Calculated properties

We ran r2SCAN+rVV10 on a superlattice of alternating rutile TiO2 and SnO2 layers in the (100) orientation (P2/m phase, 7/1 cation-layer periodicity, no external stress) (remark: not checked against measurements; the rutile cell can't hold a distortion that may lower it) and found that its calculated band gap is 2.2 eV.
When a SnSiSeTe monolayer of the SnS structure type whose top side carries Si and Te and whose bottom side carries Sn and Se (optimized from a polar starting geometry) is calculated with HSE06 on r2SCAN+rVV10 geometries (remark: not checked against measurements; another form is lower than the polar one), the calculated band gap is 0.8 eV.